r2SCAN predicts that the tungsten titanium oxide WTiO4 (Cmmm) (at p = 8 GPa) has a volume per atom of 10.5 Å³ per atom. SevenNet-l3i5 (machine-learned potential) gives the indium lead bismuth oxide InPb2BiO6 (Fm-3m) a heat of formation of -1.01 eV atom⁻¹. PBE predicts that Ti4Ni3P8 (P-4m2) has a density of states within about 0.4 eV of the Fermi energy of 0.464 states/eV per atom. PET-OMat-S (machine-learned potential) predicts that Si2GeO6 (C222) (-1.6% (001) biaxial strain) has an energy difference ΔE with respect to the unstrained lattice of 2.751 meV/atom and a mean biaxial stress (tension positive) of -1.870 GPa.